DFT results

Task: estimate the DFT (r2SCAN) result for Li$_{2}$BaP$_{2}$O$_{7}$ [#15].
Answer: stiffness matrix element C$_{46}$ 2.1 GPa